Calculated properties

Sc2ZnTe [Cmcm] by DFT-r2SCAN → ρ 5.21 g/cm^3, formation energy ΔE_cp relative to the most competing phases 61 meV atom⁻¹, energy of cohesion 3.76 eV atom⁻¹, DOS at E_F 0.67 per eV per atom